Computed values

crystal  method  remark  log10 of the reaction efficiency k/k_coll at 100 °C in the high-pressure limit  log10 of the reaction efficiency k/k_coll at 200 °C in the high-pressure limit  log10 of the reaction efficiency k/k_coll at 300 °C in the high-pressure limit  log10 of the reaction efficiency k/k_coll at 400 °C in the high-pressure limit
the gas-phase ligand exchange MoHF5 + SiH4 → MoH2F4 + SiH3F  transition-state theory with Eckart tunneling on ωB97M-V//ωB97X-D3(BJ)  not checked against measurements; a lower saddle may exist  -12.5  -10.7  -9.5  -8.7
gas-phase conversion of Zr(N(CH3)2)4 to Zr(N(CH3)2)3(SiH3) by Si2H6 with elimination of SiH3N(CH3)2  transition-state theory with Eckart tunneling on ωB97M-V//ωB97X-D3(BJ)  not checked against measurements  -13.8  -12.4  -11.4  -10.7
homogeneous gas-phase protolytic reaction between Pt(CH3)2(CO)2 and HCOOH producing Pt(HCOO)(CH3)(CO)2 and CH4  transition-state theory with Eckart tunneling on ωB97M-V//ωB97X-D3(BJ)  this method missed its lab check on rates  -20.8  -17.6  -15.5  -13.9
gas-phase reaction of MoI4 with CH3CH(CH3)OH to form Mo(CH3CH(CH3)O)I3 by proton transfer and HI elimination  transition-state theory with Eckart tunneling on ωB97M-V//ωB97X-D3(BJ)  this method missed its lab check on rates  -7.3  -6.9  -6.7  -6.5
the gas-phase oxidative addition CuCp + CH3OH → CuH(CH3O)Cp  transition-state theory with Eckart tunneling on ωB97M-V//ωB97X-D3(BJ)  this method missed its lab check on rates; may be far slower at low pressure  -17.7  -14.9  -13.0  -11.7
ligand-exchange pathway from SnH(CH3)3 + BH3 to SnH2(CH3)2 + BH2CH3 in the gas phase  transition-state theory with Eckart tunneling on ωB97M-V//ωB97X-D3(BJ)  not checked against measurements  -7.8  -7.0  -6.5  -6.1
the gas-phase ligand exchange SiHCl2CH2CH3 + Zn(C2H5)2 → SiHCl(CH2CH3)2 + Zn(C2H5)Cl  transition-state theory with Eckart tunneling on ωB97M-V//ωB97X-D3(BJ)  not checked against measurements  -19.1  -16.4  -14.7  -13.5
Ti(CH3)Cl3 + SiCl2 → Ti(SiCl2CH3)Cl3 (insertion, gas phase)  transition-state theory with Eckart tunneling on ωB97M-V//ωB97X-D3(BJ)  this method missed its lab check on rates; may be far slower at low pressure  -5.3  -5.3  -5.3  -5.3